r²SCAN+rVV10 gives the (100) surface of InTeBr [P21/c] an ionization potential of 6.61 eV.
r2SCAN gives MgFe2Ge2 [I4/mmm, No. 139] a volume of 15.4 Å³/atom.